Computed values

The point defect In<sub>Pb</sub> in calcium lead fluoride CaPbF<sub>6</sub> (Fm-3m, No. 225) (1-in-4 replacement) was studied in PBEsol+D3, where its total spin moment per cell equals 1 μB and its highest spin moment of any atom equals 0.107 μB.